α-cristobalite SiO2(101) surface with 4.9 single silanol groups per nm², band of the Si-C stretch of CH2 bonded to C and Si (mixed with the symmetric Si-O stretch of O bonded to two Si; skeletal bend at Si bonded to C, two Cl and O; one mode per cell) at the reacting site after the step O-H* + Si(nPr)Cl3 → O-Si(nPr)Cl2* + HCl, cell covering 1.6 square nanometres by r2SCAN+rVV10 (remark: not checked against measurements; the product may have lower forms) => IR band intensity per simulation cell (electric field along the surface normal) 0.0 km/mol